{"formula": "ordered NiGe0.5Si0.5", "sg": "P21", "xc": "DFT-PBE", "density of states N(E) averaged over approximately EF ± 0.4 eV [states/eV per atom]": 0.442}
{"formula": "HfZr2MoC2N2", "sg": "Cm", "case": "1/1 SL", "xc": "DFT (LDA)", "density of states N(E) averaged over approximately EF ± 0.4 eV [states/eV per atom]": 0.450}
{"formula": "CoNiAsP", "sg": "P3m1", "case": "1/1 SL", "xc": "DFT-PBEsol", "density of states N(E) averaged over approximately EF ± 0.4 eV [states/eV per atom]": 0.636}
{"formula": "ordered Ta1.5Nb1.5CN2", "sg": "Pmm2", "case": "1/1 SL", "xc": "DFT-r2SCAN", "density of states N(E) averaged over approximately EF ± 0.4 eV [states/eV per atom]": 0.375}
{"formula": "TaNb5C3N3", "sg": "P31m", "case": "1/1 SL", "xc": "DFT-PBEsol", "density of states N(E) averaged over approximately EF ± 0.4 eV [states/eV per atom]": 0.396}
{"formula": "silver subfluoride (Ag2F)", "xc": "AM05", "density of states N(E) averaged over approximately EF ± 0.4 eV [states/eV per atom]": 0.125}
{"formula": "WGeSi", "sg": "I4mm", "xc": "DFT-PBE", "density of states N(E) averaged over approximately EF ± 0.4 eV [states/eV per atom]": 0.211}
{"formula": "ordered Zr0.5Ti0.5", "sg": "P-3m1", "case": "2/2 SL", "xc": "SCAN", "density of states N(E) averaged over approximately EF ± 0.4 eV [states/eV per atom]": 1.043}
{"formula": "ordered MnNiSe0.5S0.5Te", "sg": "P3m1", "case": "2/2 SL", "xc": "revTPSS", "remark": "doubtful", "density of states N(E) averaged over approximately EF ± 0.4 eV [states/eV per atom]": 0.414, "spin polarisation near the Fermi level [%]": 38.94, "largest on-site spin moment [μ_B]": 3.924}
{"formula": "MoTaS4", "sg": "P-6m2", "xc": "DFT (LDA)", "density of states N(E) averaged over approximately EF ± 0.4 eV [states/eV per atom]": 0.332}
{"formula": "Hf2N", "sg": "P42/mnm", "xc": "DFT-PBEsol", "density of states N(E) averaged over approximately EF ± 0.4 eV [states/eV per atom]": 0.415}
{"formula": "ordered Zr2CSe0.5S0.5", "sg": "P-3m1", "case": "2/2 SL", "xc": "DFT (LDA)", "remark": "doubtful: differences from other cells or methods may come from unequal k-meshes, smearings or other settings", "density of states N(E) averaged over approximately EF ± 0.4 eV [states/eV per atom]": 0.232}
{"formula": "TaSnC2", "sg": "P3m1", "case": "2 + 2 superlattice", "xc": "SCAN", "density of states N(E) averaged over approximately EF ± 0.4 eV [states/eV per atom]": 0.209}
{"formula": "ZrTaN2", "sg": "C2/m", "xc": "WC", "density of states N(E) averaged over approximately EF ± 0.4 eV [states/eV per atom]": 0.338}
{"formula": "TiGaAl2As4", "sg": "P-4m2", "xc": "rVV10", "remark": "doubtful", "density of states N(E) averaged over approximately EF ± 0.4 eV [states/eV per atom]": 0.412, "spin polarisation near the Fermi level [%]": 74.17}
{"formula": "hcp Li", "xc": "DFT-PBEsol", "density of states N(E) averaged over approximately EF ± 0.4 eV [states/eV per atom]": 0.469}